| Formula | Space group | System | Functional | Remark | Highest phonon wavenumber at q = 0 (without LO–TO splitting) [cm⁻¹] |
|---|---|---|---|---|---|
| Si2TaTi | R-3m, no. 166 | - | PET-MAD-S 1.6 (machine-learned potential) | without LO-TO splitting | 401 |
| Pb4ZnSe3Te2 | R-3m | - | PET-OMat-S (machine-learned potential) | without LO-TO splitting | 147 |
| C9H5N | P-1, no. 2 | at 1.5 GPa | rVV10 | without LO-TO splitting | 3142 |
| AsC2SeSn4 | P-6m2, no. 187 | - | PET-MAD-S 1.6 (machine-learned potential) | without LO-TO splitting | 256 |
| C5NTi6 | C2/m, no. 12 | - | SevenNet-0 (machine-learned potential) | without LO-TO splitting | 711 |
| Al2Hg4Y3 | C2/m, no. 12 | - | PET-OMat-S (machine-learned potential) | without LO-TO splitting | 269 |
| CoSbU | F-43m, no. 216 | - | MACE-MPA-0 (machine-learned potential) | without LO-TO splitting | 163 |
| ordered PbS0.4Se0.4Te0.2 | R3m, no. 160 | - | PET-OMat-S (machine-learned potential) | without LO-TO splitting | 209 |
| MnOSr3 | Pm-3m, no. 221 | - | PBEsol | without LO-TO splitting | 216 |
| Mo6Nb5Ta | Immm, no. 71 | - | SevenNet-0 (machine-learned potential) | without LO-TO splitting | 211 |
| ordered LiIn0.5Ga0.5Se2 | I-42m, no. 121 | - | r2SCAN | without LO-TO splitting | 417 |
| BiS3Sc | R3c, no. 161 | - | PET-OMAD-S (machine-learned potential) | without LO-TO splitting | 331 |